Computed values

crystal; space group; theory; formation energy from the elements [eV/atom]; measured
La4SnS3; I4/mmm; r2SCAN+rVV10; -2.04; -
ScPt2Au; I-4m2; r2SCAN; -0.91; -
Rb2Li2ThS4; C2/m; r2SCAN+rVV10; -1.82; -
CuCrRhSe4; Imma; r2SCAN; -0.59; -
BiHfIrO6; P-31c; r2SCAN; -1.85; -
La6N2Se3S; C2/m; r2SCAN; -2.02; -
K3La3HfTe8; R-3m; r2SCAN+rVV10; -1.55; -
C36H24Cl4N2O8; P-1; r2SCAN+rVV10; -0.24; -
TiFe4Al; F-43m; r2SCAN; -0.20; -
devitrite (Na2Ca3Si6O16); -; r2SCAN; -3.06; formation enthalpy = -3.2106 eV/atom (298 K)
Y2Ru5InB2; P4/mbm; r2SCAN; -0.43; -
RbIn2CrBr6; P21/c; r2SCAN+U+rVV10; -1.07; -
MnCoNiZn; F-43m; r2SCAN; -0.15; -
C11H12O2; P-1; r2SCAN+rVV10; -0.24; -
Mg8RhBi2; C2/m; r2SCAN; -0.20; -
LaMgSn; P4/nmm; r2SCAN; -0.69; -